Computed values

Crystal & Symmetry & Case & Functional & Remark & e²qQ/h of ²⁷Al [MHz] & N↑ − N↓ in the atom's Voronoi cell [electrons] \\
\hline
wurtzite AlN & P63mc & vanadium (V, which isn't a vacancy) on Al's site, charge +1, spin 1/2, about Cs symmetry, nucleus: Al with 4 N at 1.88 to 1.93 Å, 3.13 Å from the atom with the most spin, mean of 2 alike & r2SCAN on HSE06 geometries & sensitive to the k-mesh & 3.30 & 0.005 \\